With DD-PBE0, we obtain for N_O in a-InGaZnO4 (cooling rate 3 K/ps) (EF = E_CBM, chemical potentials from ½N2 and ½O2, O site with bonds of 1.88 Å to Ga, 2.02 and 2.10 Å to Zn and 2.29 Å to In before substitution) (remark: a learned potential made the glass; not checked against measurements, and a related check on crystals missed; a single hole may be bound too weakly; one site in one model) a formation energy (charge 0) of 4.58 eV.